crystal & space group & method & result \\
\hline
Br$_4$MnRb$_2$ & P2$_1$/m & r2SCAN+U+rVV10 & heat of formation -1.68 eV atom⁻¹ \\
rock-salt thallous bromide & Fm$\bar{3}$m & r2SCAN+rVV10 & elastic tensor component C$_{11}$ 52.8 GPa; elastic tensor component C$_{12}$ 6.7 GPa; elastic tensor component C$_{44}$ 1.8 GPa \\
LiSbF$_6$ (lithium hexafluoroantimonate(V)) & R$\bar{3}$ & HSE06 hybrid DFT & theoretical E$_g$^dir 7.76 eV; theoretical band gap including spin-orbit coupling 7.76 eV; theoretical min. direct gap (incl. SOC) 7.76 eV \\
FePd5Au2 & I4/mmm & r2SCAN meta-GGA & partial DOS of Fe 3d states at E$_F$ per eV and Fe atom 1.34; partial DOS of Pd 4d states at E$_F$ per eV and Pd atom 0.61; partial DOS of Au 5d states at E$_F$ per eV and Au atom 0.12 \\
Mg2IrGa3 & P63/mmc & r2SCAN meta-GGA & rigidity modulus 49.7 GPa; elastic modulus (E) 130 GPa; negative ratio of transverse to axial strain 0.30; D$_{calc}$ 7.62 g/cc; incompressibility K 108 GPa; universal anisotropy 0.26 \\
LaMgNi & Pmma & r2SCAN meta-GGA & n(La 5d) per atom summed over filled states 2.6; E$_F$-referenced center of mass of the occupied La 5d partial DOS -1.83 eV; n(La 4f) per atom summed over filled states 0.2; E$_F$-referenced center of mass of the occupied La 4f partial DOS -1.34 eV; n(Ni 3d) per atom summed over filled states 9.0; E$_F$-referenced center of mass of the occupied Ni 3d partial DOS -1.70 eV \\
GaNi$_5$Pt$_6$ & Cmmm & r2SCAN meta-GGA & mean Bader charge on nickel atoms 0.42 e; mean Bader charge on platinum atoms -0.50 e; mean Bader charge on gallium atoms 0.90 e \\
Dy$_2$K$_3$O$_6$Pm & C2/m & r2SCAN meta-GGA & electron band mass 0.70 m₀ \\